{"formula": "Si dangling bond (backed by two O and one Si) with added NH2 near the interface of SiO2 on Si0.75Ge0.25(110) strained to Si", "case": "1.4 Å from interface 1 on the amorphous SiO₂ side", "xc": "HSE06 hybrid DFT", "remark": "one site in one model; shallow levels aren't counted; a lower structure may be missing", "stable charge state for EF from EV to EC in Si₀.₇₅Ge₀.₂₅ [e]": 0.00}